crystal  space group  system  theory  remark  principal ²⁵Mg hyperfine value (smallest in size) [MHz]  principal ²⁵Mg hyperfine value (middle in size) [MHz]  principal ²⁵Mg hyperfine value (largest in size) [MHz]
monoclinic hafnium oxide  P2_1/c, monoclinic  substitutional Mg impurity at the Hf site next to a substitutional W impurity at the Hf site, charge -1, spin 1/2, about C1 symmetry, nucleus: Mg with 7 O at 2.04 to 2.46 Å, part of the defect, 3.19 Å from the atom with the most spin  DFT-HSE06  the isotropic part lacks core polarization  -1.54  -1.55  -2.10
wurtzite GaN  P63mc  In on Ga's site next to Mg on Ga's site, charge 0, spin 1/2, about C1 symmetry, nucleus: Mg with 4 N at 2.03 to 2.05 Å, part of the defect, 2.05 Å from the atom with the most spin  DFT-HSE06  may not be the lowest state of this charge; the cell is far too small for this state; sensitive to the k-mesh; the isotropic part lacks core polarization  2.34  2.98  3.01
rock-salt magnesium oxide  -  substitutional Rh impurity at the Mg site, charge 0, spin 1/2, about D4h symmetry, nucleus: Mg with 6 O at 2.09 to 2.13 Å, 2.98 Å from the atom with the most spin, mean of 8 alike  DFT-HSE06  the isotropic part lacks core polarization  0.18  0.58  0.63
cubic boron nitride  -  substitutional Mg impurity at the B site next to H in an interstitial position, charge -1, spin 1/2, about C3v symmetry, nucleus: Mg with 1 H at 1.67 Å and 4 N at 1.80 to 1.85 Å, part of the defect, 1.67 Å from the atom with the most spin  DFT-HSE06  this charge is never the stable one; the isotropic part lacks core polarization  -0.49  4.23  4.23